According to PBEsol, Sn substituting for In (9-fold site) in La3NiIn5 [P31m] (1 in 15) has an electronic density of states near the Fermi level (within about 0.4 eV) of 0.594 states/eV per atom.
At the MS0 level, Cr on the Co site (Cr$_\text{Co}$) in C15 Co$_{2}$Ti [Fd$\bar{3}$m, #227] (6.25% Cr) shows an electronic density of states near the Fermi level (within about 0.4 eV) of 1.213 states/eV per atom.
At the PBEsol level, a neutral P vacancy (V$_\text{P}$) (7-fold site) in Ni$_{12}$U$_{2}$P$_{7}$ [P$\bar{6}$, #174] (42-atom cell) (remark: doubtful) shows an electronic density of states near the Fermi level (within about 0.4 eV) of 1.018 states/eV per atom and a total spin magnetic moment of the cell of 8.07 μ_B.
At the AM05 level, Cu$_{2}$LuO$_{4}$ [I4$_{1}$/a, #88] (remark: doubtful: the run may have ended in a false, metastable or unconverged electronic or spin state) shows an electronic density of states near the Fermi level (within about 0.4 eV) of 0.490 states/eV per atom and a largest single-site spin moment (m$_{max}$) of 0.001 μ_B.
According to PBEsol, Pd$_{15}$SiAl$_{16}$ [Fm$\bar{3}$m, #225] has an electronic density of states near the Fermi level (within about 0.4 eV) of 0.298 states/eV per atom.
According to r²SCAN+rVV10, W on the Cr site (W$_\text{Cr}$) in Al$_{3}$CrLa$_{2}$ [P6$_{3}$/mmc, #194] (1 in 6) has an electronic density of states near the Fermi level (within about 0.4 eV) of 0.588 states/eV per atom, a spin polarisation in the vicinity of the Fermi level of -3.44 %, a total spin magnetic moment of the cell of 15.26 μ_B and a largest single-site spin moment (m$_{max}$) of 3.684 μ_B.
According to r2SCAN, Ti on the Ga site (Ti$_\text{Ga}$) in Heusler GaCo$_{2}$Fe (1 in 8) (remark: doubtful) has an electronic density of states near the Fermi level (within about 0.4 eV) of 0.403 states/eV per atom, a spin polarisation in the vicinity of the Fermi level of -7.49 %, a total spin magnetic moment of the cell of 41.39 μ_B and a largest single-site spin moment (m$_{max}$) of 3.023 μ_B.
At the optB88-vdW level, a neutral Pd vacancy (8-fold site) in Sr2Pd3InSn4 [P-4m2] (30-atom cell) shows an electronic density of states near the Fermi level (within about 0.4 eV) of 0.444 states/eV per atom.
According to mBEEF, Tl on the Al site (Tl$_\text{Al}$) in Al$_{4}$Ag$_{8}$Y [C2/m, #12] (1 in 8) has an electronic density of states near the Fermi level (within about 0.4 eV) of 0.324 states/eV per atom.
According to r²SCAN+D3(BJ), OsRuK$_{2}$O$_{2}$Cl$_{8}$ [P$\bar{1}$, #2] has an electronic density of states near the Fermi level (within about 0.4 eV) of 0.398 states/eV per atom, a spin polarisation in the vicinity of the Fermi level of -47.12 %, a largest single-site spin moment (m$_{max}$) of 1.428 μ_B and an alloy formation enthalpy from the C2/m parent compounds KOsOCl$_{4}$ and KRuOCl$_{4}$ of -25.80 meV/atom.
According to HSE06, Ge on the Ga site (Ge$_\text{Ga}$) (site 4 of 4) in ordered Ga$_{0.8}$Al$_{0.2}$As$_{0.2}$Sb$_{0.8}$ [R3m, #160] (8.33% Ge) has an electronic density of states near the Fermi level (within about 0.4 eV) of 0.124 states/eV per atom.
According to MS-B86bl, neutral N at an interstitial site (N$_\text{i}$) in Cu$_{4}$Sr$_{2}$GeAs$_{3}$ [P$\bar{4}$m2, #115] (30-atom cell) has an electronic density of states near the Fermi level (within about 0.4 eV) of 0.303 states/eV per atom.
According to r²SCAN+rVV10, NiFe$_{2}$W [P4/mmm, #123] has an electronic density of states near the Fermi level (within about 0.4 eV) of 0.652 states/eV per atom, a spin polarisation in the vicinity of the Fermi level of -8.39 % and a largest single-site spin moment (m$_{max}$) of 1.723 μ_B.
At the mBEEF level, W on the Mo site (W$_\text{Mo}$) in Mo$_{2}$ZrN$_{3}$ [P6$_{3}$/mcm, #193] (1 in 12) shows an electronic density of states near the Fermi level (within about 0.4 eV) of 0.449 states/eV per atom.
At the r2SCAN level, potassium zinc fluoride (K3ZnF6) [I4/m] shows an electronic density of states near the Fermi level (within about 0.4 eV) of 0.566 states/eV per atom.
According to PBEsol, RhTiP [P31m, #157] has an electronic density of states near the Fermi level (within about 0.4 eV) of 0.662 states/eV per atom.
At the PBEsol level, Si on the As site (Si$_\text{As}$) (4-fold site) in NiCoLaAs$_{2}$ [Cmme, #67] (1 in 12) shows an electronic density of states near the Fermi level (within about 0.4 eV) of 0.637 states/eV per atom.
At the r2SCAN level, Cu on the Ni site (Cu$_\text{Ni}$) (site 2 of 3) in SnGa$_{3}$Ni$_{4}$Sr$_{2}$ [C222, #21] (1 in 12) shows an electronic density of states near the Fermi level (within about 0.4 eV) of 0.555 states/eV per atom.
According to PBEsol, Ru on the Co site (Ru$_\text{Co}$) (site 6 of 8) in CuNi$_{2}$Co$_{4}$ [P3m1, #156] (4.17% Ru) has an electronic density of states near the Fermi level (within about 0.4 eV) of 1.059 states/eV per atom, a spin polarisation in the vicinity of the Fermi level of -47.83 %, a total spin magnetic moment of the cell of 42.87 μ_B and a largest single-site spin moment (m$_{max}$) of 1.706 μ_B.
According to HSE06, AlPt$_{3}$Mg$_{2}$ [Cmmm, #65] has an electronic density of states near the Fermi level (within about 0.4 eV) of 0.190 states/eV per atom.
According to HSE06, a neutral Hf vacancy (V$_\text{Hf}$) (next to 12 Al, 1 Hf and 3 Sc) in Al$_{8}$Hf$_{3}$Sc [P3m1, #156] (36-atom cell) has an electronic density of states near the Fermi level (within about 0.4 eV) of 0.293 states/eV per atom.
At the PBEsol level, ordered Hf$_{0.25}$Zr$_{0.75}$As$_{0.125}$P$_{0.875}$ [Fmm2, #42] (close pair) shows an electronic density of states near the Fermi level (within about 0.4 eV) of 0.438 states/eV per atom.
At the HSE06 level, a neutral Au vacancy in AuAg2 [I4/mmm] (27-atom cell) shows an electronic density of states near the Fermi level (within about 0.4 eV) of 0.228 states/eV per atom.
According to BLYP, delafossite PdCoO2 [R-3m] has an electronic density of states near the Fermi level (within about 0.4 eV) of 0.323 states/eV per atom.
At the r2SCAN level, a neutral Se vacancy (V$_\text{Se}$) (site 1 of 8) in Pt$_{2}$SnTiSe$_{8}$ [P3m1, #156] (36-atom cell) shows an electronic density of states near the Fermi level (within about 0.4 eV) of 0.279 states/eV per atom.
According to r2SCAN, Zr substituting for Ti in Ti2Ga [I4/mmm] (1 in 18) has an electronic density of states near the Fermi level (within about 0.4 eV) of 0.662 states/eV per atom.
According to r²SCAN+SOC, Mo substituting for Zr in Sr2ZrAlO6 [Fm-3m] (1 in 4) has an electronic density of states near the Fermi level (within about 0.4 eV) of 0.318 states/eV per atom.
At the HSE06 level, a neutral H interstitial in NaIrPb2O6 [R3] (40-atom cell) shows an electronic density of states near the Fermi level (within about 0.4 eV) of 0.276 states/eV per atom.
At the HSE06 level, a neutral Cu vacancy (V$_\text{Cu}$) in ordered Sr$_{0.5}$Ca$_{0.5}$CuP [P$\bar{3}$m1, #164] (24-atom cell) shows an electronic density of states near the Fermi level (within about 0.4 eV) of 0.147 states/eV per atom.
According to HISS, Co on the Pt site (Co$_\text{Pt}$) (4-fold site) in Pt$_{3}$TiCa$_{2}$Si$_{4}$ [C222, #21] (1 in 9) has an electronic density of states near the Fermi level (within about 0.4 eV) of 0.342 states/eV per atom.
At the r²SCAN+SOC level, a neutral Ti vacancy in TiNbZn2 [P4/mmm] (32-atom cell) shows an electronic density of states near the Fermi level (within about 0.4 eV) of 0.716 states/eV per atom.
At the r2SCAN level, Ge on the Ga site (Ge$_\text{Ga}$) in GaIn$_{2}$As$_{2}$Sb [P$\bar{3}$m1, #164] (1 in 4) shows an electronic density of states near the Fermi level (within about 0.4 eV) of 0.439 states/eV per atom.